Task: estimate the SevenNet-0 (machine-learned potential) result for Pb2SSe (No. 166).
Answer: polycrystalline shear modulus in the Voigt-Reuss-Hill approximation 21.04 GPa, Hill-averaged Young's modulus 54.72 GPa, second-order elastic constant C11 72.49 GPa, second-order elastic constant C12 27.19 GPa, second-order elastic constant C13 37.39 GPa and second-order elastic constant C33 61.78 GPa

Q: What does GFN1-xTB (tight binding) give for SnGe (F-43m) (+3% biaxial strain in the (001) plane)?
A: The lowest zone-centre optic mode frequency (negative when imaginary) is 217.8 1/cm.

Q: What does MACE-MPA-0 (machine-learned potential) give for PbSn3Ga4 (No. 121) (remark: without LO-TO splitting)?
A: The highest phonon wavenumber at q = 0 (without LO–TO splitting) is 144 1/cm.

Q: What does PET-MAD-S 1.6 (machine-learned potential) give for InCsSeTe (No. 25) (remark: without LO-TO splitting)?
A: The highest phonon wavenumber at q = 0 (without LO–TO splitting) is 203 1/cm.

Q: What does WC give for Ti2WTa4C7 (No. 8)?
A: The density of electronic states g(E) within roughly 0.4 eV on either side of the Fermi level is 0.315 states/eV per atom.

Q: What does rigid-ion Morse (force field) give for TiZr6GeO16 (No. 5)?
A: The bulk modulus is 225 GPa.

Task: estimate the r2SCAN result for NiIr11 (No. 187) (pressurized to 2 GPa).
Answer: mean atomic volume 14 Å³/atom

Task: estimate the r2SCAN result for SrPbNb2O6 (I-42m).
Answer: heat of formation -2.7 eV/atom